{"formula": "Mn-Pd-Ni compound Mn4Pd3Ni", "sg": "P4/mmm, No. 123", "xc": "HISS", "electronic density of states near the Fermi level (within about 0.2 eV) [states/eV per atom]": 0.233, "electron spin polarization in an energy window around EF [%]": -5.86, "maximum site-projected spin moment [μ_B]": 4.542}
{"formula": "Ba-Ca-Mg compound BaCaMg", "sg": "I4mm, No. 107", "case": "biaxially strained by +2% in the (110) plane, cell otherwise fixed", "xc": "LDA", "electronic density of states near the Fermi level (within about 0.2 eV) [states/eV per atom]": 1.077, "Fermi-surface average of vF [10⁵ m/s]": 3.205, "E_strain [meV per atom]": 4.356, "mean biaxial stress (tension positive) [GPa]": 0.888}
{"formula": "LuSc2S3 (lutetium scandium sulfide)", "sg": "P-3m1, No. 164", "xc": "HSE06", "electronic density of states near the Fermi level (within about 0.2 eV) [states/eV per atom]": 0.416, "GH [GPa]": 54.22, "Hill-averaged Young's modulus [GPa]": 139.2, "elastic constant C11 [GPa]": 177.9, "elastic constant C12 [GPa]": 53.04, "elastic constant C13 [GPa]": 87.95}
{"formula": "ScCu2NiB", "sg": "P4/mmm", "xc": "HSE06", "electronic density of states near the Fermi level (within about 0.2 eV) [states/eV per atom]": 0.330}
{"formula": "NbW2CN2", "sg": "Amm2, No. 38", "xc": "GGA-PBEsol", "electronic density of states near the Fermi level (within about 0.2 eV) [states/eV per atom]": 0.336, "GH [GPa]": 231.3, "Hill-averaged Young's modulus [GPa]": 576.2, "unscreened plasma energy averaged over polarisation directions [eV]": 4.343, "mean ρ0 × λ over crystal directions [10⁻¹⁶ Ω m²]": 12.76, "Hill-averaged Poisson ratio": 0.246}
{"formula": "Ba-Zn-Al compound BaZn3Al4", "sg": "P4/mmm, No. 123", "xc": "HSEsol", "electronic density of states near the Fermi level (within about 0.2 eV) [states/eV per atom]": 0.335}
{"formula": "TiMo3CN", "sg": "Imm2, No. 44", "xc": "vdW-DF-cx", "electronic density of states near the Fermi level (within about 0.2 eV) [states/eV per atom]": 0.499}
{"formula": "Sr-Pd-Cd compound SrPdCd", "sg": "P-6m2, No. 187", "xc": "r²SCAN", "electronic density of states near the Fermi level (within about 0.2 eV) [states/eV per atom]": 0.432, "unscreened plasma energy averaged over polarisation directions [eV]": 5.145, "basal-plane Drude plasma energy ħω_p [eV]": 5.599, "intraband plasma energy for polarisation parallel to the c axis [eV]": 4.087, "mean ρ0 × λ over crystal directions [10⁻¹⁶ Ω m²]": 15.71, "ρλ figure of merit for basal-plane transport [10⁻¹⁶ Ω m²]": 13.65}
{"formula": "OsOBr2", "sg": "Immm, No. 71", "xc": "vdW-DF3-opt2", "electronic density of states near the Fermi level (within about 0.2 eV) [states/eV per atom]": 0.231, "Fermi-surface average of vF [10⁵ m/s]": 7.778}
{"formula": "SrIrGe2 (strontium iridium germanide)", "sg": "R-3m, No. 166", "xc": "r²SCAN", "electronic density of states near the Fermi level (within about 0.2 eV) [states/eV per atom]": 0.559, "Fermi-surface average of vF [10⁵ m/s]": 4.342}
{"formula": "CuSn3O4 (copper tin oxide)", "sg": "Pmm2, No. 25", "xc": "HSE06", "electronic density of states near the Fermi level (within about 0.2 eV) [states/eV per atom]": 0.146}
{"formula": "TaV2C2", "sg": "R-3m", "xc": "r²SCAN", "electronic density of states near the Fermi level (within about 0.2 eV) [states/eV per atom]": 0.499, "unscreened plasma energy averaged over polarisation directions [eV]": 4.789, "basal-plane Drude plasma energy ħω_p [eV]": 4.722, "intraband plasma energy for polarisation parallel to the c axis [eV]": 4.921, "mean ρ0 × λ over crystal directions [10⁻¹⁶ Ω m²]": 10.26, "ρλ figure of merit for basal-plane transport [10⁻¹⁶ Ω m²]": 10.46}
{"formula": "NbRh3", "sg": "Pm-3m", "case": "-3% biaxial strain in the (111) plane, other dimensions held", "xc": "HSE06", "electronic density of states near the Fermi level (within about 0.2 eV) [states/eV per atom]": 0.338, "Fermi-surface average of vF [10⁵ m/s]": 7.378, "E_strain [meV per atom]": 63.79, "mean biaxial stress (tension positive) [GPa]": -25.96}
{"formula": "Ca-Pd-Au compound CaPdAu6", "sg": "I4/mmm, No. 139", "xc": "SCAN", "electronic density of states near the Fermi level (within about 0.2 eV) [states/eV per atom]": 0.254}
{"formula": "CdY3C (cadmium yttrium carbide)", "sg": "Pm-3m, No. 221", "xc": "AM05", "remark": "doubtful: the average over energy may be far from the value at the Fermi level itself, and can even change the other way", "electronic density of states near the Fermi level (within about 0.2 eV) [states/eV per atom]": 1.385}
{"formula": "Ru-Rh compound Ru2Rh", "sg": "R32, No. 155", "xc": "HSE06", "electronic density of states near the Fermi level (within about 0.2 eV) [states/eV per atom]": 0.637}
{"formula": "LaRhPt", "sg": "Imma", "xc": "LDA", "electronic density of states near the Fermi level (within about 0.2 eV) [states/eV per atom]": 0.687}
{"formula": "Ti-Mo-Al compound Ti5Mo4Al", "sg": "P4/mmm, No. 123", "xc": "HSE06", "electronic density of states near the Fermi level (within about 0.2 eV) [states/eV per atom]": 1.002}
{"formula": "TiTaGaC (titanium tantalum gallium carbide)", "sg": "P-3m1, No. 164", "case": "biaxially strained by +3% in the (0001) plane, cell otherwise fixed", "xc": "GAM", "electronic density of states near the Fermi level (within about 0.2 eV) [states/eV per atom]": 0.306, "E_strain [meV per atom]": 29.27, "mean biaxial stress (tension positive) [GPa]": 11.05}
{"formula": "BaIn4Ge2Si", "sg": "P4/mmm", "case": "on the lattice of BaMg4Ge2Si", "xc": "PBEsol+D3(BJ)", "electronic density of states near the Fermi level (within about 0.2 eV) [states/eV per atom]": 0.532}
{"formula": "TaNbP2", "sg": "Pmm2", "case": "+1.5% biaxial strain in the (010) plane", "xc": "GGA-PBEsol", "electronic density of states near the Fermi level (within about 0.2 eV) [states/eV per atom]": 0.114, "E_strain [meV per atom]": 7.022, "mean biaxial stress (tension positive) [GPa]": 4.847}
{"formula": "Y2SbTe", "sg": "P4/mmm", "xc": "LDA+SOC", "electronic density of states near the Fermi level (within about 0.2 eV) [states/eV per atom]": 0.401, "Fermi-surface average of vF [10⁵ m/s]": 6.826}
{"formula": "Nb-In compound Nb5In", "sg": "P4/mmm, No. 123", "xc": "r²SCAN", "electronic density of states near the Fermi level (within about 0.2 eV) [states/eV per atom]": 0.751, "unscreened plasma energy averaged over polarisation directions [eV]": 4.576, "basal-plane Drude plasma energy ħω_p [eV]": 4.989, "intraband plasma energy for polarisation parallel to the c axis [eV]": 3.608, "mean ρ0 × λ over crystal directions [10⁻¹⁶ Ω m²]": 11.05, "ρλ figure of merit for basal-plane transport [10⁻¹⁶ Ω m²]": 9.487}
{"formula": "Y-Ru-Zn compound Y2RuZn2", "sg": "I4/mmm, No. 139", "xc": "BEEF-vdW", "remark": "doubtful", "electronic density of states near the Fermi level (within about 0.2 eV) [states/eV per atom]": 0.386}